Simulation summary

Formula; Space group; Theory; Result
orthorhombic lanthanum tantalate; Pna21, #33; DFT (r2SCAN); "theoretical density 7.75 g/cm³; formation energy with respect to competing phases -53 meV per atom; cohesive energy of the solid 7.39 eV/atom"
monoclinic Pt3Ga2Si4; C2/m, #12; DFT (r2SCAN); "theoretical density 9.48 g/cm³; formation energy with respect to competing phases -12 meV per atom; cohesive energy of the solid 5.15 eV/atom; electronic density of states at the Fermi level N(EF) 0.20 per eV per atom"
orthorhombic BeSiAs2; Pca21, #29; r2SCAN+rVV10; "theoretical density 4.13 g/cm³; formation energy with respect to competing phases 5 meV per atom; cohesive energy of the solid 4.00 eV/atom"
monoclinic BaMg16Zn15Te32; C2, #5; HSEsol; "theoretical density 4.66 g/cm³; formation energy with respect to competing phases 44 meV per atom"